orthorhombic O6 S1 Sc2 (space group P212121) | DD-RSH-CAM | calculated excess of the least direct gap over the band gap by DD-RSH-CAM: 0.02 eV
orthorhombic Ga2 Ge1 Li2 S6 (space group Fdd2) | DD-RSH-CAM with spin-orbit coupling | calculated excess of the least direct gap over the band gap by DD-RSH-CAM: 0.01 eV
Ga3AlO6 (space group P-1) | DD-RSH-CAM with spin-orbit coupling | calculated excess of the least direct gap over the band gap by DD-RSH-CAM: 0.02 eV
orthorhombic Cl1 Lu1 O3 Se1 (space group Pnma) | DD-RSH-CAM with spin-orbit coupling | calculated excess of the least direct gap over the band gap by DD-RSH-CAM: 0.08 eV
tetragonal Ag1 Al1 Cd2 Te4 (space group I-42m) | DD-RSH-CAM with spin-orbit coupling | calculated excess of the least direct gap over the band gap by DD-RSH-CAM: 0.00 eV
Ag2CdSiSeS3 (space group Cm) | DD-RSH-CAM with spin-orbit coupling | calculated excess of the least direct gap over the band gap by DD-RSH-CAM: 0.17 eV
rhombohedral zinc hexafluorostannate (ZnSnF6) (space group R-3) | DD-RSH-CAM with spin-orbit coupling | calculated excess of the least direct gap over the band gap by DD-RSH-CAM: 0.00 eV
CdZn4O5 (space group I-4m2) | DD-RSH-CAM with spin-orbit coupling | calculated excess of the least direct gap over the band gap by DD-RSH-CAM: 0.00 eV